Relaxed structures from a DFT study of these cases:
- B on Si's site with added H near the interface of HfO2 on Si(001)
- B on Si's site near the interface of HfO2 on Si(001)

They can include metastable forms and reference structures, such as a clean host or a free molecule. Learned potentials proposed many of the starting structures, and made any amorphous part.

A periodic cell (BH4Hf39O90Si103, charge -1), relaxed in r2SCAN:
237
Lattice="10.8885 0 0 0 10.8885 0 -0.3885 -0.5417 31.6355" pbc="T T T"
O 1.309 9.309 0.158
O 1.172 4.113 0.284
Si 7.627 8.368 0.38
Si 0.155 10.457 0.389
Si 5.356 10.705 0.424
Si 2.401 3.054 0.533
Si 7.432 3.158 0.739
Si 5.82 4.956 0.717
Si 10.86 5.168 0.65
Si 2.383 8.192 0.686
Si 1.229 1.288 1.671
Si 9.317 9.458 1.688
Si 6.524 1.317 1.851
Si 9.29 4.006 1.924
Si 3.965 4.084 1.925
Si 6.683 6.775 1.893
Si 3.918 9.483 1.869
Si 1.132 6.72 1.972
Si 7.999 -0.048 3.112
Si 10.711 2.573 3.139
Si 2.534 -0.014 3.174
Si 5.262 8.098 3.225
Si 10.612 8.125 3.199
Si 5.199 2.634 3.287
Si 2.571 5.411 3.276
Si 8.031 5.445 3.296
Si 9.339 1.274 4.543
Si 1.171 3.981 4.531
Si 1.139 9.493 4.523
Si 6.646 9.486 4.528
Si 3.853 1.286 4.629
Si 6.608 4.036 4.58
Si 3.894 6.776 4.627
Si 9.364 6.776 4.655
Si 5.266 -0.076 5.921
Si 10.676 -0.071 5.93
Si 7.982 2.654 5.91
Si 10.734 5.363 5.929
Si 2.495 8.133 5.926
Si 7.962 8.134 5.949
Si 2.497 2.656 5.959
Si 5.245 5.383 5.963
Si 1.135 1.293 7.303
Si 6.614 1.294 7.293
Si 3.871 4.016 7.32
Si 9.343 4.016 7.273
Si 1.176 6.734 7.311
Si 6.609 6.763 7.301
Si 3.885 9.466 7.28
Si 9.325 9.469 7.322
Si 2.521 -0.068 8.632
Si 7.986 5.388 8.622
Si 7.956 -0.067 8.683
Si 5.242 2.643 8.665
Si 10.676 2.663 8.661
Si 2.522 5.376 8.696
Si 5.223 8.099 8.656
Si 10.679 8.085 8.668
Si 3.855 1.275 10.023
Si 9.319 1.313 10.027
Si 6.62 4.045 9.978
Si 3.9 6.733 10.047
Si 9.323 6.714 10.038
Si 1.182 9.449 9.998
Si 6.568 9.453 10.038
Si 1.142 4.003 10.053
Si 10.72 -0.057 11.335
Si 5.187 -0.085 11.407
Si 2.508 2.63 11.408
Si 7.958 2.708 11.357
Si 5.269 5.356 11.388
Si 10.681 5.366 11.431
Si 7.904 8.039 11.377
Si 2.522 8.089 11.385
Si 9.319 9.448 12.59
Si 6.518 1.402 12.66
Si 3.902 3.993 12.737
Si 1.153 1.265 12.793
Si 9.297 4.019 12.804
Si 1.214 6.705 12.768
Si 6.578 6.683 12.832
Si 3.847 9.411 12.81
Si 7.942 0.005 13.798
Si 10.65 8.099 13.97
Si -0.174 2.686 14.141
Si 2.62 5.331 14.149
Si 2.514 -0.09 14.189
Si 5.195 2.665 14.186
Si 7.927 5.318 14.243
Si 5.167 8.007 14.194
Si 6.623 9.574 15.14
Si 9.206 1.277 15.281
Si 9.431 6.71 15.419
Si 1.094 9.363 15.44
Si 1.322 3.924 15.53
Si 3.82 1.318 15.603
Si 6.509 3.993 15.681
Si 3.901 6.61 15.736
Si 8.092 8.341 16.414
Si 10.305 10.573 16.545
B 2.419 2.485 16.614
Si 5.485 -0.004 16.733
Si 0.327 5.754 16.68
Si 1.94 7.54 16.664
Si 7.657 2.258 16.772
O 9.153 9.469 17.186
O 6.606 1.079 17.318
Si 5.108 5.107 17.338
O 6.942 7.709 17.32
O 2.026 2.12 17.833
O 10.541 0.405 18.008
H 8.382 2.783 17.956
O 4.986 9.885 17.953
O 4.151 4.007 18.058
H 2.066 7.943 18.086
O -0.039 5.383 18.208
O 5.879 5.842 18.609
Hf 5.997 8.028 19.053
Hf 9.215 10.256 19.304
Hf 0.986 1.411 19.393
O 7.736 8.989 19.412
O 1.689 10.315 19.514
O 3.924 7.943 19.581
Hf 3.702 10.069 19.677
O 4.336 1.159 19.84
O 10.569 2.859 19.76
O 8.08 0.933 19.884
O 8.614 6.202 19.864
Hf 4.007 3.316 20.03
Hf 10.135 4.883 19.971
O 6.043 3.074 20.101
O 10.149 8.779 20.276
O 2.514 4.649 20.47
Hf 6.878 5.034 20.473
O 5.507 9.817 20.615
Hf 6.241 1.025 20.748
O 8.533 3.822 20.671
O 10.502 0.408 20.76
O 6.551 7.212 20.82
O 2.12 2.065 20.94
O 4.849 5.132 21.042
Hf 3.35 6.669 21.123
Hf 8.443 7.892 21.194
Hf 9.24 2.046 21.365
Hf 0.874 9.615 21.45
O 0.382 5.305 21.54
O 1.536 7.687 21.575
O 2.953 10.158 21.609
O 7.693 9.886 21.877
O 7.352 1.987 22.19
O 4.044 2.948 22.224
Hf 1.729 3.836 22.233
O 4.416 7.742 22.326
O 9.159 6.351 22.43
O -0.181 2.846 22.532
O 6.916 4.965 22.519
O 5.284 0.543 22.623
Hf 3.258 0.945 22.694
Hf 5.752 9.135 22.706
O 10.179 8.738 22.815
O 3.061 5.485 22.927
Hf 0.185 6.784 22.993
Hf 5.021 4.541 23.199
O 1.048 -0.258 23.277
O 7.451 7.99 23.29
O 9.242 0.808 23.405
O 2.058 2.273 23.637
Hf 8.653 9.787 23.716
Hf 7.849 6.035 24.024
Hf 0.234 1.508 24.067
Hf 6.822 1.526 24.085
O 0.892 5.071 24.061
O 1.655 7.757 24.341
O 5.989 3.271 24.416
O 6.699 10.393 24.398
O 3.331 -0.205 24.454
O 5.733 6.017 24.518
O 5.003 8.62 24.738
O 9.96 6.683 24.844
Hf 2.642 6.023 24.938
O 3.67 4.26 25.078
O 8.572 4.439 25.22
Hf 1.684 9.622 25.223
O 0.278 2.887 25.528
O 5.166 1.356 25.596
O 8.87 9.635 25.711
O 0.763 0.439 25.79
O 8.018 1.534 25.776
Hf 10.547 4.831 25.759
O 7.673 7.046 25.869
Hf 4.808 10.298 25.862
Hf 5.694 7.284 26.083
Hf 4.417 3.022 26.38
O 1.44 5.68 26.549
O 3.683 6.862 26.489
Hf 9.434 7.793 26.567
O 0.366 8.752 26.715
O 3.08 9.524 26.758
Hf 7.829 3.308 26.85
O 5.967 4.203 26.904
O 6.253 9.228 27.046
Hf 8.031 -0.116 27.315
Hf 0.509 1.85 27.346
O 2.543 2.712 27.332
O 9.807 3.402 27.357
O 9.93 6.016 27.517
O 4.525 0.343 27.935
O 9.849 0.517 27.858
O 7.128 1.721 28.034
Hf 2.363 6.683 28.114
O 6.131 6.749 28.109
O 8.923 8.917 28.219
O 1.462 0.242 28.549
O 7.855 4.346 28.745
O 3.707 5.304 28.673
Hf -0.043 9.74 28.67
O 4.758 2.967 28.778
Hf 3.146 9.951 28.773
Hf 5.885 4.907 28.881
Hf 10.128 4.643 29.016
O 1.666 8.479 28.984
O 0.567 2.993 29.086
Hf 2.545 3.63 29.146
O 6.959 -0.432 29.2
O 1.236 5.381 29.192
O 4.398 8.462 29.238
Hf 6.378 8.494 29.166
Hf 5.658 1.18 29.277
O 7.48 7.35 30.488
O 10.227 10.239 30.509
O 4.444 -0.019 30.651
O 2.785 2.436 30.741
O 5.367 4.861 30.801
H 7.261 2.274 30.896
O 9.781 5.114 30.915
H 2.647 6.97 31.168
O 6.086 9.013 31.588

A periodic cell (BH4Hf39O90Si103, net moment 1 μB), relaxed in r2SCAN:
237
Lattice="10.8885 0 0 0 10.8885 0 -0.3885 -0.5417 31.6355" pbc="T T T"
O 1.315 9.342 0.155
O 1.178 4.14 0.272
Si 7.629 8.379 0.383
Si 0.151 10.478 0.394
Si 5.35 10.707 0.42
Si 2.397 3.071 0.538
Si 10.859 5.186 0.645
Si 7.431 3.175 0.731
Si 5.818 4.972 0.717
Si 2.38 8.215 0.684
Si 1.224 1.311 1.673
Si 9.314 9.478 1.689
Si 6.52 1.334 1.838
Si 9.289 4.025 1.918
Si 3.962 4.107 1.924
Si 6.681 6.793 1.893
Si 3.914 9.5 1.873
Si 1.126 6.744 1.966
Si 7.997 -0.022 3.106
Si 10.71 2.6 3.138
Si 2.536 0.013 3.173
Si 5.265 8.122 3.224
Si 10.612 8.15 3.197
Si 5.201 2.656 3.279
Si 2.571 5.44 3.269
Si 8.035 5.467 3.292
Si 9.337 1.302 4.536
Si 1.171 4.014 4.525
Si 1.139 9.521 4.518
Si 6.647 9.514 4.524
Si 3.855 1.317 4.626
Si 6.61 4.061 4.572
Si 3.893 6.804 4.621
Si 9.364 6.803 4.652
Si 5.271 -0.043 5.916
Si 10.678 -0.039 5.922
Si 7.985 2.684 5.905
Si 10.738 5.397 5.926
Si 2.499 8.166 5.92
Si 7.966 8.167 5.943
Si 2.501 2.696 5.951
Si 5.248 5.413 5.952
Si 1.138 1.331 7.288
Si 6.618 1.328 7.289
Si 9.346 4.049 7.265
Si 3.872 4.057 7.314
Si 1.18 6.772 7.307
Si 6.609 6.795 7.288
Si 3.889 9.501 7.273
Si 9.327 9.504 7.316
Si 2.525 -0.023 8.617
Si 10.684 2.699 8.649
Si 7.987 5.423 8.609
Si 5.232 8.136 8.646
Si 7.964 -0.028 8.681
Si 5.242 2.68 8.654
Si 2.532 5.426 8.696
Si 10.686 8.128 8.662
Si 3.859 1.313 10.014
Si 9.331 1.354 10.021
Si 1.154 4.04 10.036
Si 6.617 4.084 9.963
Si 9.324 6.754 10.018
Si 1.185 9.506 9.986
Si 6.573 9.49 10.03
Si 3.906 6.795 10.05
Si 10.732 -0.009 11.341
Si 7.957 2.746 11.337
Si 5.192 -0.046 11.399
Si 2.517 2.67 11.399
Si 5.275 5.401 11.375
Si 10.69 5.408 11.399
Si 7.917 8.083 11.366
Si 2.537 8.181 11.384
Si 6.535 1.423 12.645
Si 9.329 9.489 12.588
Si 3.914 4.031 12.72
Si 1.214 6.775 12.709
Si 1.167 1.318 12.801
Si 9.3 4.066 12.763
Si 6.586 6.73 12.813
Si 3.847 9.508 12.849
Si 7.949 0.029 13.812
Si 10.676 8.147 13.957
Si 10.688 2.72 14.118
Si 2.601 5.394 14.08
Si 5.229 2.703 14.159
Si 7.965 5.376 14.208
Si 5.172 8.053 14.179
Si 2.523 0.027 14.275
Si 6.632 9.59 15.158
Si 9.221 1.301 15.292
Si 1.212 4.085 15.413
Si 9.449 6.766 15.404
Si 1.115 9.4 15.439
Si 6.589 4.003 15.607
Si 3.897 1.444 15.682
Si 3.881 6.641 15.669
Si 8.092 8.349 16.445
Si 10.329 10.594 16.547
Si 0.326 5.835 16.708
Si 1.964 7.587 16.672
Si 5.523 0.014 16.759
Si 7.687 2.281 16.787
Si 5.122 5.094 17.137
O 9.167 9.492 17.196
O 6.64 1.102 17.34
B 3.318 2.724 17.267
O 6.977 7.632 17.344
O 4.092 3.83 17.674
O 10.609 0.425 18.004
H 8.39 2.836 17.97
O 4.998 9.898 17.963
H 2.132 8.009 18.081
O -0.024 5.402 18.22
O 2.509 2.264 18.259
O 5.721 5.701 18.537
Hf 5.983 7.992 19.049
Hf 9.253 10.229 19.297
Hf 1.046 1.407 19.419
O 7.733 8.981 19.408
O 1.701 10.301 19.522
O 3.921 7.881 19.573
Hf 3.698 9.996 19.704
O 10.623 2.839 19.76
O 8.6 6.142 19.849
O 8.117 0.894 19.877
O 4.368 1.049 19.957
Hf 10.14 4.852 19.973
O 6.012 2.998 20.052
Hf 3.978 3.163 20.208
O 10.134 8.744 20.299
Hf 6.855 4.938 20.447
O 2.512 4.554 20.48
O 5.509 9.702 20.621
O 8.539 3.763 20.653
O 6.539 7.108 20.738
O 10.533 0.386 20.753
Hf 6.285 0.871 20.784
O 2.114 1.967 21.05
O 4.843 5.051 21.063
Hf 3.354 6.609 21.135
Hf 8.405 7.844 21.162
Hf 9.246 1.998 21.374
O 0.381 5.281 21.541
Hf 0.88 9.587 21.471
O 1.544 7.65 21.573
O 2.968 10.067 21.632
O 7.633 9.915 21.887
O 7.347 1.929 22.187
O 4.066 2.878 22.251
Hf 1.693 3.807 22.279
O 4.443 7.662 22.324
O 9.166 6.351 22.412
O -0.193 2.825 22.549
O 6.931 4.936 22.495
O 5.268 0.464 22.648
Hf 3.222 0.867 22.738
O 10.207 8.742 22.844
Hf 5.716 9.11 22.759
O 3.057 5.435 22.933
Hf 0.188 6.77 22.996
Hf 5.043 4.528 23.224
O 7.439 7.966 23.231
O 1.098 -0.243 23.257
O 9.264 0.762 23.384
O 2.064 2.257 23.677
Hf 8.643 9.759 23.711
Hf 7.863 6.013 24.013
Hf 0.235 1.482 24.087
Hf 6.802 1.49 24.094
O 0.887 5.044 24.059
O 1.662 7.732 24.342
O 6.02 3.253 24.407
O 6.698 10.356 24.441
O 3.327 -0.253 24.487
O 5.754 5.997 24.51
O 9.96 6.662 24.835
O 4.99 8.591 24.753
Hf 2.64 5.994 24.95
O 3.689 4.242 25.092
O 8.57 4.426 25.212
Hf 1.682 9.58 25.263
O 0.275 2.866 25.54
O 5.145 1.341 25.588
O 8.891 9.621 25.701
O 0.752 0.405 25.794
O 8.023 1.517 25.756
Hf 10.54 4.809 25.766
O 7.676 7.054 25.834
Hf 4.806 10.277 25.893
Hf 5.699 7.256 26.096
Hf 4.401 2.995 26.412
O 1.434 5.665 26.549
O 3.684 6.837 26.488
Hf 9.436 7.776 26.568
O 0.374 8.713 26.73
Hf 7.818 3.291 26.84
O 3.075 9.493 26.784
O 5.958 4.189 26.898
O 6.251 9.199 27.05
Hf 8.033 -0.136 27.305
O 2.53 2.697 27.345
Hf 0.5 1.83 27.36
O 9.794 3.385 27.354
O 9.914 5.996 27.508
O 4.518 0.326 27.937
O 9.841 0.5 27.861
O 7.112 1.697 28.006
Hf 2.361 6.676 28.121
O 6.144 6.732 28.11
O 8.921 8.902 28.212
O 1.454 0.226 28.552
O 7.846 4.322 28.74
O 3.698 5.29 28.674
Hf -0.05 9.725 28.692
O 4.755 2.951 28.773
Hf 3.143 9.938 28.808
Hf 5.88 4.89 28.883
Hf 10.111 4.63 29.017
O 1.66 8.47 29.003
O 0.551 2.982 29.09
O 6.957 -0.445 29.192
Hf 2.526 3.626 29.158
O 1.223 5.375 29.184
O 4.39 8.434 29.231
Hf 6.374 8.48 29.175
Hf 5.66 1.165 29.276
O 7.489 7.355 30.493
O 10.212 10.249 30.512
O 4.427 -0.039 30.635
O 2.782 2.434 30.745
O 5.366 4.868 30.797
H 7.252 2.294 30.885
O 9.774 5.123 30.908
H 2.647 6.992 31.168
O 6.08 9.016 31.578

A periodic cell (BH4Hf39O90Si103, net moment 1 μB), relaxed in r2SCAN:
237
Lattice="10.8885 0 0 0 10.8885 0 -0.3885 -0.5417 31.6355" pbc="T T T"
O 1.331 9.33 0.158
O 1.196 4.131 0.271
Si 7.64 8.37 0.374
Si 0.166 10.465 0.399
Si 5.364 10.704 0.424
Si 2.413 3.058 0.532
Si 10.874 5.173 0.649
Si 7.452 3.162 0.732
Si 5.835 4.958 0.717
Si 2.397 8.202 0.683
Si 1.244 1.297 1.675
Si 9.33 9.46 1.689
Si 6.544 1.321 1.842
Si 9.31 4.007 1.924
Si 3.982 4.086 1.923
Si 6.702 6.779 1.89
Si 3.935 9.484 1.873
Si 1.148 6.728 1.968
Si 8.019 -0.04 3.11
Si 10.734 2.582 3.145
Si 2.557 -0.006 3.173
Si 5.287 8.105 3.226
Si 10.632 8.132 3.198
Si 5.223 2.639 3.282
Si 2.593 5.42 3.271
Si 8.056 5.452 3.293
Si 9.362 1.28 4.543
Si 1.2 3.992 4.534
Si 1.162 9.5 4.519
Si 6.673 9.493 4.529
Si 3.882 1.291 4.626
Si 6.634 4.042 4.575
Si 3.919 6.782 4.623
Si 9.39 6.782 4.654
Si 5.297 -0.066 5.922
Si 10.705 -0.062 5.927
Si 8.011 2.665 5.909
Si 10.764 5.375 5.931
Si 2.523 8.144 5.922
Si 7.994 8.143 5.948
Si 2.534 2.666 5.957
Si 5.274 5.392 5.956
Si 1.169 1.303 7.295
Si 6.648 1.305 7.294
Si 3.911 4.024 7.32
Si 9.374 4.026 7.272
Si 1.209 6.747 7.312
Si 6.641 6.768 7.295
Si 3.915 9.475 7.277
Si 9.359 9.476 7.322
Si 2.555 -0.053 8.628
Si 8.021 5.401 8.623
Si 5.258 8.106 8.647
Si 7.996 -0.053 8.682
Si 5.29 2.661 8.673
Si 10.716 2.674 8.654
Si 2.558 5.383 8.69
Si 10.717 8.1 8.673
Si 3.888 1.298 10.014
Si 9.369 1.323 10.024
Si 1.177 4.016 10.048
Si 6.681 4.053 9.998
Si 3.942 6.735 10.035
Si 9.359 6.725 10.037
Si 1.22 9.469 10.002
Si 6.604 9.462 10.023
Si -0.124 -0.032 11.35
Si 5.229 -0.063 11.381
Si 2.542 2.648 11.407
Si 8.044 2.724 11.38
Si 5.312 5.366 11.388
Si 10.717 5.375 11.431
Si 2.565 8.093 11.367
Si 7.946 8.06 11.37
Si 6.579 1.403 12.631
Si 9.356 9.468 12.592
Si 3.938 4.006 12.736
Si 1.245 6.723 12.75
Si 1.198 1.296 12.814
Si 6.633 6.693 12.82
Si 3.892 9.43 12.767
Si 9.398 4.021 12.862
Si 7.994 0.031 13.814
Si 10.684 8.113 13.963
Si 2.655 5.37 14.135
Si 5.231 8.062 14.148
Si 2.549 -0.097 14.165
Si 5.243 2.652 14.151
Si 7.974 5.325 14.245
Si -0.054 2.706 14.263
Si 6.69 9.578 15.155
Si 9.235 1.313 15.312
Si 9.47 6.727 15.418
Si 1.11 9.399 15.425
Si 3.947 1.218 15.512
Si 6.53 3.986 15.645
Si 3.914 6.725 15.642
Si 1.463 4.02 15.656
Si 8.126 8.323 16.453
Si 10.324 10.595 16.555
Si 0.362 5.836 16.724
Si 1.978 7.616 16.667
Si 5.542 -0.027 16.754
Si 7.665 2.278 16.8
Si 5.059 5.194 17.129
O 9.189 9.472 17.208
O 6.626 1.083 17.342
B 2.719 3.381 17.274
O 6.989 7.627 17.339
O 3.877 4.078 17.661
O 10.58 0.441 18.009
H 8.371 2.821 17.986
O 5.002 9.867 17.956
H 2.165 8.051 18.069
O 2.287 2.526 18.239
O -0.016 5.433 18.242
O 5.691 5.755 18.535
Hf 5.965 8.015 19.025
Hf 9.217 10.256 19.302
Hf 1 1.451 19.416
O 7.705 9.003 19.395
O 1.677 10.352 19.507
O 3.901 7.913 19.577
Hf 3.671 10.025 19.692
O 10.558 2.863 19.774
O 8.559 6.171 19.837
O 8.069 0.92 19.878
O 4.306 1.098 19.879
O 5.958 3.039 20.02
Hf 10.098 4.886 19.977
Hf 3.92 3.211 20.185
O 10.105 8.774 20.303
Hf 6.817 4.981 20.439
O 2.471 4.606 20.485
O 5.484 9.77 20.615
O 8.489 3.796 20.652
O 6.504 7.153 20.742
O 10.492 0.415 20.755
Hf 6.224 0.947 20.751
O 2.079 2.013 21.036
O 4.807 5.088 21.054
Hf 3.328 6.651 21.137
Hf 8.369 7.88 21.168
Hf 9.204 2.03 21.371
O 0.339 5.31 21.545
Hf 0.85 9.621 21.463
O 1.514 7.684 21.571
O 2.938 10.105 21.615
O 7.636 9.905 21.875
O 7.301 1.965 22.172
O 4.034 2.909 22.227
Hf 1.657 3.845 22.28
O 4.412 7.708 22.327
O 9.136 6.385 22.409
O -0.231 2.855 22.548
O 6.896 4.969 22.489
O 5.233 0.505 22.627
Hf 3.188 0.897 22.736
Hf 5.699 9.147 22.742
O 3.031 5.468 22.933
O 10.194 8.775 22.855
Hf 0.16 6.802 22.997
O 1.075 -0.203 23.244
Hf 5.01 4.555 23.216
O 7.411 7.989 23.245
O 9.219 0.797 23.386
O 2.032 2.292 23.67
Hf 8.62 9.782 23.713
Hf 7.834 6.035 24.012
Hf 0.202 1.513 24.081
Hf 6.783 1.517 24.085
O 0.861 5.072 24.058
O 1.639 7.759 24.343
O 5.979 3.272 24.395
O 6.669 10.384 24.412
O 3.302 -0.222 24.484
O 5.725 6.018 24.509
O 9.933 6.685 24.835
O 4.968 8.618 24.751
Hf 2.617 6.02 24.95
O 3.662 4.266 25.089
O 8.546 4.444 25.21
Hf 1.658 9.606 25.262
O 0.253 2.89 25.537
O 5.132 1.36 25.592
O 8.855 9.64 25.704
O 0.721 0.427 25.785
O 7.994 1.537 25.758
Hf 10.516 4.832 25.765
O 7.652 7.065 25.84
Hf 4.784 10.299 25.891
Hf 5.675 7.282 26.093
Hf 4.385 3.019 26.404
O 1.412 5.686 26.548
O 3.663 6.857 26.491
Hf 9.409 7.796 26.57
O 0.347 8.739 26.726
Hf 7.802 3.309 26.845
O 3.053 9.516 26.78
O 5.944 4.208 26.893
O 6.231 9.223 27.046
Hf 8.012 -0.114 27.312
O 2.512 2.715 27.34
Hf 0.482 1.849 27.356
O 9.779 3.405 27.355
O 9.894 6.016 27.51
O 4.499 0.342 27.941
O 9.823 0.519 27.864
O 7.1 1.719 28.018
Hf 2.342 6.687 28.123
O 6.121 6.751 28.108
O 8.898 8.92 28.215
O 1.438 0.241 28.546
O 7.831 4.343 28.741
O 3.682 5.305 28.681
Hf -0.066 9.742 28.686
O 4.738 2.968 28.761
Hf 3.127 9.951 28.806
Hf 5.863 4.908 28.88
Hf 10.095 4.645 29.019
O 1.645 8.483 28.995
O 0.535 2.994 29.09
O 6.939 -0.427 29.192
Hf 2.512 3.635 29.156
O 1.206 5.386 29.184
O 4.381 8.457 29.235
Hf 6.366 8.495 29.177
Hf 5.64 1.184 29.28
O 7.487 7.353 30.48
O 10.22 10.241 30.52
O 4.434 -0.027 30.649
O 2.784 2.428 30.732
O 5.367 4.858 30.798
H 7.273 2.281 30.887
O 9.776 5.113 30.92
H 2.658 6.983 31.161
O 6.091 9.013 31.572

A periodic cell (BH4Hf39O90Si103, charge +1), relaxed in r2SCAN:
237
Lattice="10.8885 0 0 0 10.8885 0 -0.3885 -0.5417 31.6355" pbc="T T T"
O 1.348 9.343 0.155
O 1.224 4.143 0.251
Si 7.653 8.365 0.369
Si 0.177 10.47 0.41
Si 5.369 10.694 0.427
Si 2.43 3.059 0.524
Si 7.468 3.164 0.715
Si 5.846 4.956 0.719
Si 0.007 5.173 0.651
Si 2.409 8.207 0.674
Si 1.263 1.301 1.67
Si 9.344 9.456 1.686
Si 6.564 1.319 1.825
Si 9.331 4.001 1.911
Si 3.998 4.083 1.918
Si 6.722 6.776 1.884
Si 3.949 9.477 1.872
Si 1.169 6.73 1.962
Si 8.039 -0.037 3.099
Si 10.755 2.585 3.136
Si 2.58 -0.001 3.164
Si 5.311 8.106 3.217
Si 10.655 8.134 3.191
Si 5.249 2.639 3.269
Si 2.617 5.424 3.264
Si 8.084 5.452 3.278
Si 9.388 1.282 4.529
Si 1.222 3.995 4.52
Si 1.188 9.505 4.507
Si 6.696 9.495 4.516
Si 3.91 1.293 4.612
Si 6.663 4.045 4.558
Si 3.947 6.785 4.613
Si 9.416 6.781 4.641
Si 5.325 -0.062 5.907
Si 10.736 -0.056 5.912
Si 2.563 2.672 5.936
Si 8.042 2.671 5.892
Si 5.311 5.399 5.94
Si 10.793 5.38 5.917
Si 8.022 8.146 5.93
Si 2.554 8.151 5.907
Si 1.208 1.307 7.277
Si 6.678 1.311 7.271
Si 3.941 4.034 7.289
Si 9.408 4.03 7.257
Si 1.242 6.753 7.292
Si 6.676 6.775 7.284
Si 3.949 9.481 7.263
Si 9.39 9.479 7.297
Si 2.591 -0.049 8.614
Si 5.314 2.67 8.635
Si 10.764 2.686 8.631
Si 8.059 5.406 8.609
Si 5.297 8.12 8.634
Si 10.751 8.109 8.646
Si 8.032 -0.046 8.65
Si 2.603 5.397 8.663
Si 3.926 1.313 9.989
Si 9.416 1.324 9.979
Si 1.236 4.027 10.021
Si 6.695 4.056 9.962
Si 9.408 6.734 10.016
Si 3.977 6.751 10.017
Si 1.252 9.469 9.983
Si 6.648 9.481 10.007
Si -0.086 -0.025 11.32
Si 8.077 2.719 11.305
Si 7.995 8.073 11.342
Si 5.277 -0.028 11.357
Si 2.588 2.656 11.392
Si -0.093 5.398 11.398
Si 5.341 5.376 11.362
Si 2.599 8.103 11.357
Si 6.662 1.412 12.613
Si 9.411 9.47 12.572
Si 3.985 4.014 12.726
Si 9.432 4.022 12.739
Si 3.92 9.479 12.725
Si 1.226 1.307 12.785
Si 1.317 6.72 12.772
Si 6.667 6.712 12.776
Si 8.039 0.004 13.806
Si -0.134 8.142 13.956
Si 5.38 2.724 14.108
Si 8.081 5.346 14.132
Si 5.24 8.085 14.075
Si 2.582 -0.072 14.151
Si -0.105 2.706 14.162
Si 2.704 5.324 14.179
Si 6.723 9.539 15.139
Si 9.262 1.294 15.296
Si 4.125 1.205 15.417
Si 9.528 6.73 15.374
Si 1.165 9.406 15.453
Si 1.292 4.024 15.59
Si 6.724 4.079 15.625
Si 3.993 6.757 15.625
Si 8.127 8.25 16.389
O 3.434 2.207 16.528
Si 10.318 10.555 16.559
Si 5.61 -0.072 16.727
Si 0.346 5.837 16.741
Si 2.022 7.59 16.678
Si 7.722 2.274 16.802
B 2.335 2.856 16.966
Si 5.865 5.934 16.967
O 6.886 7.351 17.178
O 9.165 9.41 17.18
O 6.656 1.09 17.312
O 5.006 9.864 17.945
O 10.518 0.407 18.026
H 8.421 2.776 18.009
H 2.198 8.029 18.08
O 2.041 2.697 18.278
O -0.078 5.444 18.252
O 5.694 5.81 18.598
Hf 5.902 8.041 19.142
O 7.682 8.924 19.256
Hf 9.162 10.25 19.299
Hf 0.93 1.466 19.457
O 1.638 10.371 19.491
O 3.863 7.93 19.623
Hf 3.619 10.052 19.676
O 10.466 2.852 19.818
O 8.484 6.159 19.846
O 8.012 0.906 19.885
O 4.259 1.106 19.881
O 5.911 3.044 20.041
Hf 10.039 4.877 19.988
Hf 3.886 3.2 20.333
O 10.07 8.766 20.277
O 2.45 4.612 20.533
Hf 6.78 4.973 20.5
O 5.469 9.756 20.578
O 8.435 3.795 20.701
O 10.438 0.401 20.767
Hf 6.175 0.948 20.758
O 6.464 7.206 20.835
O 2.043 2.027 21.052
O 4.778 5.088 21.11
Hf 3.274 6.648 21.18
Hf 8.378 7.872 21.195
Hf 9.154 2.015 21.404
O 0.291 5.306 21.549
Hf 0.808 9.614 21.461
O 1.473 7.675 21.58
O 2.894 10.097 21.595
O 7.662 9.843 21.814
O 7.241 1.944 22.192
O 4.029 2.875 22.297
Hf 1.587 3.852 22.323
O 9.102 6.372 22.416
O 4.354 7.716 22.366
O 6.867 4.957 22.538
O 5.181 0.445 22.613
O 10.605 2.856 22.573
Hf 5.691 9.113 22.742
Hf 3.136 0.848 22.778
O 10.162 8.757 22.829
O 2.993 5.465 22.964
Hf 0.128 6.798 23.016
O 1.045 -0.202 23.234
Hf 4.979 4.566 23.281
O 7.409 7.99 23.284
O 9.187 0.793 23.377
O 1.988 2.283 23.677
Hf 8.598 9.777 23.724
Hf 7.816 6.035 24.046
Hf 0.163 1.505 24.102
Hf 6.754 1.51 24.121
O 0.826 5.066 24.071
O 5.934 3.266 24.447
O 1.6 7.758 24.354
O 6.681 10.379 24.363
O 3.257 -0.235 24.511
O 5.705 6.032 24.534
O 9.903 6.686 24.846
O 4.966 8.636 24.762
Hf 2.587 6.03 24.982
O 3.639 4.28 25.117
O 8.528 4.44 25.227
Hf 1.619 9.589 25.307
O 5.114 1.333 25.604
O 0.234 2.886 25.55
O 8.85 9.636 25.706
O 0.683 0.416 25.792
O 7.981 1.536 25.762
Hf 10.495 4.828 25.789
O 7.631 7.059 25.869
Hf 4.733 10.289 25.93
Hf 5.659 7.297 26.12
Hf 4.389 3.019 26.415
O 3.642 6.877 26.5
O 1.389 5.696 26.568
Hf 9.385 7.792 26.596
O 0.328 8.725 26.751
O 3.018 9.52 26.811
Hf 7.791 3.312 26.874
O 5.939 4.221 26.903
O 6.215 9.237 27.051
Hf 7.996 -0.113 27.327
O 2.505 2.716 27.343
Hf 0.473 1.85 27.375
O 9.77 3.408 27.37
O 9.874 6.015 27.525
O 9.804 0.525 27.877
O 4.472 0.341 27.967
O 7.073 1.716 28.016
O 6.11 6.764 28.123
Hf 2.336 6.703 28.153
O 8.874 8.93 28.226
O 1.419 0.246 28.555
O 3.676 5.312 28.685
Hf -0.084 9.75 28.708
O 4.73 2.973 28.75
O 7.82 4.341 28.754
Hf 5.854 4.918 28.891
Hf 3.11 9.96 28.862
Hf 10.093 4.649 29.039
O 1.625 8.494 29.021
O 0.532 2.998 29.098
O 6.921 -0.418 29.201
Hf 2.509 3.639 29.16
O 1.198 5.393 29.193
O 4.355 8.444 29.226
Hf 6.35 8.501 29.203
Hf 5.622 1.19 29.297
O 7.492 7.349 30.471
O 10.212 10.248 30.534
O 4.413 -0.049 30.65
O 2.8 2.417 30.72
O 5.357 4.86 30.801
H 7.278 2.288 30.866
O 9.781 5.123 30.931
H 2.668 6.994 31.146
O 6.092 9.002 31.553
